Calculated properties

We ran rev-vdW-DF2 on SrAlInGe<sub>2</sub>O<sub>8</sub> in P3 (remark: doubtful: it includes the strain energy of another functional's geometry) and found that its formation energy referenced to the P-3 phases of SrAl<sub>2</sub>Ge<sub>2</sub>O<sub>8</sub> and SrIn<sub>2</sub>Ge<sub>2</sub>O<sub>8</sub> is 24.04 meV atom⁻¹.